ScRh6P4 [P-6]; r2SCAN; density: 8.48 g/cm³; energy above competing phases: 46 meV/atom; cohesive energy: 5.52 eV/atom; states at Fermi level: 0.39 per eV per atom
monoclinic SrTa2V2O11 [Cm, no. 8]; r2SCAN; density: 5.09 g/cm³; energy above competing phases: -4 meV/atom; cohesive energy: 6.61 eV/atom
triclinic Hg2BO3 [P-1, no. 2]; r2SCAN+D4; density: 7.88 g/cm³; energy above competing phases: 69 meV/atom
CsAuBrCl2 [I4/mcm]; r2SCAN+rVV10; density: 5.25 g/cm³; energy above competing phases: -2 meV/atom; cohesive energy: 2.96 eV/atom; states at Fermi level: 0.07 per eV per atom